| Crystal | Functional | Calculated energy gap of ZrS₃ [eV] | Calculated energy gap of CdBr₂ [eV] |
|---|---|---|---|
| vertical CdBr₂/ZrS₃ heterostructure of monolayers | HSE06 with r2SCAN's spin-orbit shift | 2.01 | 4.38 |